formula, symmetry, functional, quadrupole coupling size (Ti) [MHz], highest NQR line (Ti) [MHz], field gradient Vzz (Ta) [×10²¹ V/m²], field gradient's asymmetry (Ta), quadrupole coupling size (Ta) [MHz], highest NQR line (Ta) [MHz]
Mg3TiTa3N8, "R-3m, rhombohedral", r²SCAN, 5.25, 1.12, 13.5, 0.43, 1031, 217